Simulation summary

Q: What does HISS give for a silicon dangling bond back-bonded to three carbon atoms near the interface of SiO2 with the (11-20) face of 4H-SiC (0.8 Å into the 4H-SiC from interface 1) (remark: one site in one model; shallow levels aren't counted)?
A: The stable charge state in the p-type limit (EF at the top of the 4H-SiC valence band) is 1 e and the stable charge state for EF at the 4H-SiC conduction band minimum is -1 e.